Computed values

Task: estimate the r²SCAN+rVV10 result for Immm K2PtS2(011) on F-43m InP(110).
Answer: ideal work of separation 0.34 J m-2, minimum distance across the interface d_min 2.89 Å and interfacial dipole energy -1.34 eV